Calculated properties

Compound  System  Functional  Remark  Result
W-site Ti in amorphous W4N  unweighted average over sites  RPBE on r²SCAN geometries  not checked against measurements; a learned potential made the glass  substitutional formation energy referenced to bulk Ti and bulk W -0.83 eV
substitutional F at the Si site 3.4 Å below the Si/Ti-terminated TiSi(210) surface  axes b < c < a  r²SCAN+rVV10 on rescaled rev-vdW-DF2 geometries  the same calculation in rev-vdW-DF2 missed its lab check on pure metals  substitution energy ΔE_sub (F source: HF gas minus 0.5 H2, Si sink: solid Si) 1.19 eV; E_seg (vs. equivalent site 5.0 Å deep, negative when this site is preferred) -0.19 eV
Zn_Ni defect 3.8 Å beneath the Si-terminated (111) surface of NiSi2  -  r²SCAN+rVV10 on rescaled rev-vdW-DF2 geometries  the same calculation in rev-vdW-DF2 missed its lab check on pure metals  energy to replace one nickel atom with zinc, using solid zinc and ferromagnetic solid nickel as reservoirs 3.38 eV
P in place of one Pd atom in the top plane of the Pd(111) surface  -  r²SCAN+rVV10 on rescaled rev-vdW-DF2 geometries  the same calculation in rev-vdW-DF2 missed its lab check on pure metals  substitution energy of P for Pd (P referenced to gas-phase PH3 minus 3/2 H2, Pd to solid Pd) -1.98 eV; E_seg (vs. equivalent site 4.5 Å deep, negative when this site is preferred) -0.78 eV